## a-CaMgSi2O6, reaction Mg-O + NH3 → Mg-NH2 + H-O of one molecule with one Mg-O bond, at one 2.19 Å bond picked as typical, with the attacked Mg bonded to 6 O, and the leaving O to 1 Si, 2 Mg and 1 Ca at angles of 93°, 113° and 138° to the bond
r2SCAN+rVV10 results
remark: not checked against measurements; a learned potential made the glass; other bonds change too; the search is unsure in glasses with a metal
pre-reactive complex energy relative to the separated reactants (free molecule and empty glass): -0.34 eV

## amorphous SiOC (9 at.% C, no H, modeled as Si42C10O64), reaction Si-O + HBr → Si-Br + H-O of one molecule with one Si-O bond, at one 1.67 Å bond picked as typical, with the attacked Si bonded to 3 O and 1 C, and the leaving O to 2 Si at an angle of 131° to the bond
rev-vdW-DF2 on r2SCAN+rVV10 geometries results
remark: not checked against measurements; the glass is a bond-switching model
pre-reactive complex energy relative to the separated reactants (free molecule and empty glass): -0.49 eV

## amorphous Si4O5N2, reaction Si-N + HBr → Si-Br + H-N of one molecule with one Si-N bond, at one 1.73 Å bond picked as typical, with the attacked Si bonded to 3 O and 1 N, and the leaving N to 3 Si at angles of 111° and 117° to the bond
r2SCAN+rVV10 results
remark: not checked against measurements; a learned potential made the glass
pre-reactive complex energy relative to the separated reactants (free molecule and empty glass): -0.43 eV

## a-WO3, reaction W-O + H2 → W-H + H-O of one molecule with one W-O bond, at one 1.69 Å bond picked as typical, with the attacked W bonded to 5 O, and the leaving O to 1 W
r2SCAN on r2SCAN+rVV10 geometries results
remark: not checked against measurements; a learned potential made the glass; its cells are open ones, with large voids; the search is unsure in glasses with a metal
pre-reactive complex energy relative to the separated reactants (free molecule and empty glass): 0.02 eV